Computed values

Task: estimate the DFT (r2SCAN) result for Ca4Pt2Zn3 (space group C2/m).
Answer: ħω_p (intraband, unscreened) 3.44 eV, lowest of the three principal unscreened plasma energies 2.78 eV, first (lowest) plasmon energy 9.02 eV, LSPR quality factor −ε′/ε″ (λ = 633 nm) 0.68, solar absorptance of an opaque sample 37 % and visible transmittance T_vis at a film thickness of 10 nm 38 %

Q: What does DFT (r2SCAN) give for MoNiRu (space group No. 63)?
A: The calculated energy gap is 0.00 eV.

Q: What does r²SCAN+U give for Na6NiO4 (space group No. 9)?
A: The electric field gradient Vzz at Ni is -6.14 ×10²¹ V/m², the nickel electric field gradient (EFG) asymmetry parameter is 0.23, the magnitude of the Ni quadrupole coupling constant is 24.1 MHz and the highest zero-field quadrupole resonance frequency of the Ni nuclei is 12.1 MHz.

Task: estimate the r²SCAN+rVV10 shifted to the HSE06 gap result for Tl2GaPaCl8 (space group P2/m).
Answer: long-wavelength limit of the optical refractive index n∞ 1.94, high-frequency dielectric constant 3.75, real part of the complex refractive index at 589 nm 2.11, zero-frequency electronic birefringence Δn(0) 0.173, Δn(589 nm) 0.263 and direct absorption onset at α = 1 μm⁻¹ 2.30 eV